1. molybdenum diselenide, isolated sheet, two layers, turned 180°, Se over a hollow: LDA ionization potential 5.38 eV
2. gallium selenide, isolated sheet, two layers, turned 180°, Se over a hollow: PBE+D3(BJ) ionization potential 5.45 eV
3. ZrNBr, sheet, two layers, turned 180°, Br over N: PBE+D3(BJ) ionization potential 6.17 eV
4. tin disulfide, isolated sheet: LDA ionization potential 6.89 eV
5. CrPCl, isolated sheet: rev-vdW-DF2 (remark: doubtful) ionization potential 6.41 eV
6. gallium telluride, isolated sheet, two layers, turned 180°, Te over Ga: PBE0@PBE ionization potential 5.51 eV
7. InGaS$_2$, isolated sheet, two layers, parallel, S over Ga: LDA (remark: doubtful) ionization potential 5.78 eV
8. PtSe2, sheet, two layers, parallel, Se over Se: PW91 ionization potential 5.35 eV
9. SnZnTe$_2$, isolated sheet, two layers, parallel, Te over a hollow: HSEsol (remark: doubtful) ionization potential 6.18 eV
10. BiSbTe$_3$, isolated sheet, two layers, parallel, Te over Te: PBE+D3 (remark: doubtful) ionization potential 4.96 eV
11. indium monoselenide, isolated sheet: PBE+D3(BJ) ionization potential 5.99 eV
12. tin diselenide, isolated sheet, two layers, parallel, Se over a deeper Se: r²SCAN ionization potential 6.30 eV